Calculated properties

| crystal | space group | system | functional | remark | result |
|---|---|---|---|---|---|
| Ti1 V14 W12 | #139 | - | HISS | - | DOS within ~0.4 eV of EF 0.838 states/eV per atom |
| CoNi3Cu4 | P-4m2 | neutral Ni vacancy (next to 2 Co, 8 Cu and 2 Ni), 32-atom cell | r²SCAN | - | DOS within ~0.4 eV of EF 0.784 states/eV per atom; spin polarisation of the electronic states near the Fermi level -56.32 %; net spin magnetisation per cell 12.8 μB; highest spin magnetic moment among all atomic sites 1.962 μB |
| GaAl4P2Sb2As | C2 | - | TM | doubtful: it includes the strain energy of another functional's geometry | ΔHf -0.23 eV per atom |
| NaLi2Sb | Fm-3m | neutral Sb vacancy, 32-atom cell | mBJ | doubtful: the moment doesn't fit the electron count, so bands are partly filled on this k-mesh | net spin magnetisation per cell 0.778 μB; highest spin magnetic moment among all atomic sites 0.012 μB |
| europium(II) thiosilicate | #11 | neutral Si antisite on the S site (site 1 of 3), 28-atom supercell | GGA-PBEsol | - | net spin magnetisation per cell 54 μB; highest spin magnetic moment among all atomic sites 6.752 μB |
| Fe5 Si4 W1 | #123 | (110) slab, 7.7-Å-thick slab | HSE | - | calculated VBM–CBM gap 0.00 eV |
| ordered AlAs0.5Sb0.5 | #25 | Si on the Sb site (site 1 of 2), site fraction 1/12 | HSE | - | calculated largest spacing between adjacent energy levels near the Fermi level 0.966 eV; calculated highest occupied to lowest unoccupied eigenvalue gap 0.000 eV |
| Ca3TaN3 | Cmcm | - | PET-MAD-S 1.6 (machine-learned potential) | - | cell volume per atom 16.9 Å³ per atom |